| Formula | Symmetry | System | Method | Result | observed |
|---|---|---|---|---|---|
| BaCaTi₂O₆ | Fm-3m | - | r2SCAN meta-GGA | unit-cell edge length a 7.856 Å; volumetric mass density 5.056 g/cm^3; average nearest-neighbor distance ⟨d_NN⟩ 2.127 Å | - |
| In₂Ga₃Sb₅ | I-4m2 | - | DFT (PBEsol) | unit-cell edge length a 4.434 Å; unit-cell edge length c 31.34 Å; volumetric mass density 5.647 g/cm^3; average nearest-neighbor distance ⟨d_NN⟩ 2.702 Å; smallest first-neighbour distance of antimony 2.664 Å; d_max from Sb to its first coordination shell 2.793 Å | - |
| SnSi₂ | I-4m2 | (110) biaxial strain, ε = -1.6% | r2SCAN meta-GGA | unit-cell edge length a 4.101 Å; unit-cell edge length c 17.23 Å; volumetric mass density 4.010 g/cm^3; average nearest-neighbor distance ⟨d_NN⟩ 2.478 Å; smallest first-neighbour distance of tin 2.552 Å; d_max from Sn to its first coordination shell 2.561 Å | - |
| Ti₂N₂O | Cmc2₁ | - | DFT (PBE) | unit-cell edge length a 10.09 Å; lattice parameter b 6.052 Å; unit-cell edge length c 5.466 Å; volumetric mass density 2.780 g/cm^3; average nearest-neighbor distance ⟨d_NN⟩ 1.859 Å | - |
| MgZnTe2 | R3m | - | DFT (PBEsol) | unit-cell edge length a 4.407 Å; unit-cell edge length c 21.84 Å; volumetric mass density 4.676 g/cm^3; average nearest-neighbor distance ⟨d_NN⟩ 2.671 Å | - |
| LuYZrTa | Pmm2 | - | r2SCAN meta-GGA | unit-cell edge length a 3.254 Å; lattice parameter b 5.146 Å; unit-cell edge length c 5.894 Å; volumetric mass density 9.020 g/cm^3; average nearest-neighbor distance ⟨d_NN⟩ 3.096 Å; smallest first-neighbour distance of yttrium 3.207 Å | - |
| Rb₂GeClI₅ | I4mm | at 2 GPa | DFT (PBE) | unit-cell edge length a 7.863 Å; unit-cell edge length c 10.62 Å; volumetric mass density 4.619 g/cm^3; average nearest-neighbor distance ⟨d_NN⟩ 2.902 Å; Ge-site bond distance averaged over the first neighbor shell 2.337 Å | - |
| Hf₂Zr₂NbC₃N₂ | Imm2 | (100) biaxial strain, ε = -4.5% | r2SCAN meta-GGA | unit-cell edge length a 3.346 Å; lattice parameter b 4.364 Å; unit-cell edge length c 15.49 Å; volumetric mass density 10.22 g/cm^3; average nearest-neighbor distance ⟨d_NN⟩ 2.182 Å; smallest first-neighbour distance of nitrogen 2.182 Å | - |
| B2 RhAl | Pm-3m | - | DFT-LDA | unit-cell edge length a 2.957 Å; volumetric mass density 8.345 g/cm^3; average nearest-neighbor distance ⟨d_NN⟩ 2.561 Å | a = 2.99 Å (CsCl type), density 8.1 g/cm³ (X-ray) |
| dolomite-type MgCdC₂O₆ | - | (0001) biaxial strain, ε = -1.5% | DFT (PBE) | unit-cell edge length a 4.773 Å; unit-cell edge length c 16.12 Å; volumetric mass density 4.021 g/cm^3; average nearest-neighbor distance ⟨d_NN⟩ 1.480 Å; smallest first-neighbour distance of carbon 1.296 Å; d_max from C to its first coordination shell 1.296 Å | unstrained MgCdC2O6 (dolomite type, R-3): a = 4.777, c = 15.641 Å |
| PtPdSe₂S₂ | P2₁ | +1.5% [100] uniaxial strain | rev-vdW-DF2 | unit-cell edge length a 5.713 Å; lattice parameter b 7.699 Å; unit-cell edge length c 5.737 Å; volumetric mass density 6.890 g/cm^3; average nearest-neighbor distance ⟨d_NN⟩ 2.311 Å; smallest first-neighbour distance of palladium 2.348 Å | - |
| Ni4N | Pm-3m | - | DFT (PBE) | unit-cell edge length a 3.730 Å; volumetric mass density 7.959 g/cm^3; average nearest-neighbor distance ⟨d_NN⟩ 2.020 Å | a = 3.72 Å (cubic, Fe4N type) |